First-principles data

Task: estimate the HSE06+D3(BJ) result for In5BiS9 (space group Cm, No. 8).
Answer: calculated smallest direct gap 2.583 eV